Simulation summary

Ge(100)-(2×1), with one Cl on each dimer atom, after adsorbing 0.8 O per nm², reaction H2O(g) → O(surface) + H2(g), 1.28 nm² cell by r2SCAN+rVV10 (remark: this method missed its lab check on metals; a rebuilt layer, which a real surface needn't reach) => mean reaction energy (from zero up to this coverage) -0.15 eV
initially bare W(110), after adsorbing 7.1 S per nm², reaction 1/2 S2(g) → S(surface), 0.85 nm² cell by rev-vdW-DF2//r2SCAN+rVV10 (remark: r2SCAN+rVV10 missed its lab check) => mean reaction energy (from zero up to this coverage) -3.67 eV, mean reaction energy (from 4.7 per nm² up to this coverage) -3.37 eV
GaN(10-10):F,H (one F per top Ga, one H per top N) + 8.1 HF nm⁻², reaction HF(g) → HF(surface, split or whole), 0.99 nm² cell by HSE06//r2SCAN+rVV10 (remark: not checked against measurements; a rebuilt layer, which a real surface needn't reach) => mean reaction energy (from zero up to this coverage) -0.63 eV, mean reaction energy (from 6.1 per nm² up to this coverage) -0.64 eV